- W2Ti2Ge3Si5 [P4mm, tetragonal]: WC density of states within about 0.4 eV of the Fermi level 0.352 states/eV per atom
- LaHgHfBi3 [P21/m, monoclinic]: HISS density of states within about 0.4 eV of the Fermi level 0.285 states/eV per atom
- SrRh2As2 [P3221, trigonal]: DFT (r2SCAN) density of states within about 0.4 eV of the Fermi level 0.280 states/eV per atom
- Y5Pb2O12 [C2/m]: DFT (r2SCAN) density of states within about 0.4 eV of the Fermi level 0.718 states/eV per atom
- Ta2AgCl12 [P-1, triclinic]: HSE06+D3(BJ) (remark: doubtful: the average over energy may be far from the value at the Fermi level itself, and can even change the other way) density of states within about 0.4 eV of the Fermi level 0.185 states/eV per atom
- VNi2Pd [P4/mmm, tetragonal]: r2SCAN+rVV10 density of states within about 0.4 eV of the Fermi level 0.888 states/eV per atom, spin polarisation near the Fermi level 80.40 %, largest spin moment on one atom 1.380 μB, energy of mixing from VPd3 and VNi3 in the Pm-3m structure 46.07 meV/atom
- CuPb2As3 [Cc], +3% biaxial strain in the (010) plane: SG4 density of states within about 0.4 eV of the Fermi level 0.300 states/eV per atom
- Ti5NbAl2C4 [P3m1, trigonal]: HSE12s density of states within about 0.4 eV of the Fermi level 0.257 states/eV per atom
- Zn3PdCu4 [Im-3m, cubic]: DFT (PBEsol) density of states within about 0.4 eV of the Fermi level 0.293 states/eV per atom, highest zone-centre vibration of the computed cell 258.7 cm⁻¹
- Sr2PN [Cm, monoclinic]: SOGGA density of states within about 0.4 eV of the Fermi level 0.475 states/eV per atom
- Ge13C [I-4m2, tetragonal], (001) biaxial strain, ε = +2%: DFT (r2SCAN) density of states within about 0.4 eV of the Fermi level 0.086 states/eV per atom, energy relative to the unstrained cell 7.558 meV/atom, mean in-plane stress, positive in tension 2.764 GPa
- Ti2Mo2S5Te3 [P3m1, trigonal], uniaxial strain ∥ [1-100]: +0.75%: DFT-LDA density of states within about 0.4 eV of the Fermi level 0.483 states/eV per atom
- Si10GeC [Cm]: optB88-vdW density of states within about 0.4 eV of the Fermi level 0.065 states/eV per atom
- Mg3Hf4Zr2N3 [P-1, triclinic]: DFT-LDA density of states within about 0.4 eV of the Fermi level 0.579 states/eV per atom
- MgCu4P2 [P42/mnm], -2.4% biaxial strain in the (001) plane: hybrid DFT (HSE06) density of states within about 0.4 eV of the Fermi level 0.081 states/eV per atom, energy relative to the unstrained cell 8.947 meV/atom, mean in-plane stress, positive in tension -4.507 GPa
- ZrAuPb [P-6m2, hexagonal], using the ZrAuGa cell parameters: DFT (PBEsol) density of states within about 0.4 eV of the Fermi level 0.531 states/eV per atom, highest zone-centre vibration of the computed cell 236.3 cm⁻¹
- W3Ta8Mo [Immm, orthorhombic], under 16 GPa pressure: DFT (PBEsol) density of states within about 0.4 eV of the Fermi level 0.866 states/eV per atom
- Co4HfZrGe4 [Cmmm, orthorhombic]: BEEF-vdW density of states within about 0.4 eV of the Fermi level 0.723 states/eV per atom
- GeSi11C2 [R3m], -2.4% uniaxial strain along [0001], other dimensions held: hybrid DFT (HSE06) density of states within about 0.4 eV of the Fermi level 0.034 states/eV per atom, energy relative to the unstrained cell 8.647 meV/atom, uniaxial stress, positive in tension -6.754 GPa
- WB (tungsten monoboride) [P21/m, monoclinic]: hybrid DFT (HSE06) density of states within about 0.4 eV of the Fermi level 0.316 states/eV per atom
- TaPt2S3Se3 [Cm]: r2SCAN+D3(BJ)+SOC density of states within about 0.4 eV of the Fermi level 0.416 states/eV per atom
- ZnGa3N4 [P-43m, cubic]: MS2 density of states within about 0.4 eV of the Fermi level 0.451 states/eV per atom
- Ti6Al3C2N [Cm, monoclinic]: hybrid DFT (HSE06) density of states within about 0.4 eV of the Fermi level 0.327 states/eV per atom
- BaZnCu2 [C2/m, monoclinic]: TM (remark: doubtful) density of states within about 0.4 eV of the Fermi level 0.554 states/eV per atom